wurtzite gallium mononitride, Cd–Cd defect pair (CdGa–CdGa), charge +1, spin 3/2, about C1 symmetry, nucleus: N with 3 Ga at 1.94 to 1.96 Å and 1 Cd at 2.23 Å, 3.6 Å from the atom with the most spin | HSE06 | isotropic hyperfine parameter A_iso of ¹⁴N 6.03 MHz | nitrogen-14 anisotropic hyperfine parameter (A∥ − a)/2 8.32 MHz | ¹⁴N quadrupole coupling constant e²qQ/h 3.59 MHz | quadrupole asymmetry parameter 0.03 | atomic spin population (Voronoi partitioning) 0.522 electrons | s contribution to the site's PAW-sphere spin magnetisation 0.013 electrons
wurtzite aluminium nitride, Zn substituting for Al (ZnAl), charge +1, spin 1, about Cs symmetry, nucleus: N with 3 Al at 1.86 to 1.91 Å and 1 Zn at 1.92 Å, 3.27 Å from the atom with the most spin, mean of 2 alike | DD-PBE0 on HSE06 geometries | isotropic hyperfine parameter A_iso of ¹⁴N 2.13 MHz | nitrogen-14 anisotropic hyperfine parameter (A∥ − a)/2 3.77 MHz | ¹⁴N quadrupole coupling constant e²qQ/h 1.77 MHz | atomic spin population (Voronoi partitioning) 0.176 electrons
beta-trisilicon tetranitride, Pd substituting for Si (PdSi), charge 0, spin 1, about C1 symmetry, nucleus: N with 2 Si at 1.68 to 1.69 Å and 1 Pd at 2.05 Å, 2.05 Å from the atom with the most spin | HSE06 (remark: the ground state is unsure) | isotropic hyperfine parameter A_iso of ¹⁴N 21.7 MHz | nitrogen-14 anisotropic hyperfine parameter (A∥ − a)/2 6.80 MHz | ¹⁴N quadrupole coupling constant e²qQ/h -2.56 MHz | quadrupole asymmetry parameter 0.84 | atomic spin population (Voronoi partitioning) 0.309 electrons | s contribution to the site's PAW-sphere spin magnetisation 0.018 electrons
BN (F-43m), Si on B's site next to a vacancy of B, charge -1, spin 1/2, about Cs symmetry, nucleus: N with 3 B at 1.47 to 1.48 Å, 2.8 Å from the atom with the most spin, mean of 2 alike | r²SCAN on HSE06 geometries (remark: in a test radical the isotropic part was over 25% off the all-electron value) | isotropic hyperfine parameter A_iso of ¹⁴N 6.72 MHz | nitrogen-14 anisotropic hyperfine parameter (A∥ − a)/2 2.94 MHz
sinoite (disilicon dinitride oxide), F–B defect pair (FO–BSi), charge -1, spin 1/2, about C1 symmetry, nucleus: N with 3 Si at 1.70 to 1.80 Å, 1.8 Å from the atom with the most spin | DD-PBE0 on HSE06 geometries (remark: this charge is never the stable one) | isotropic hyperfine parameter A_iso of ¹⁴N 5.96 MHz | nitrogen-14 anisotropic hyperfine parameter (A∥ − a)/2 0.73 MHz | ¹⁴N quadrupole coupling constant e²qQ/h -2.38 MHz | atomic spin population (Voronoi partitioning) 0.015 electrons
A-type lanthanum(III) oxide, Si–N defect pair (SiLa–NO), charge +1, spin 1/2, on the O site with 6 La at a mean 2.73 Å, about Cs symmetry, nucleus: N with 5 La at 2.41 to 2.75 Å, part of the defect and with the most spin | PBEsol on HSE06 geometries (remark: this charge is never the stable one) | isotropic hyperfine parameter A_iso of ¹⁴N 15.7 MHz | nitrogen-14 anisotropic hyperfine parameter (A∥ − a)/2 34.4 MHz | ¹⁴N quadrupole coupling constant e²qQ/h 5.33 MHz | atomic spin population (Voronoi partitioning) 0.833 electrons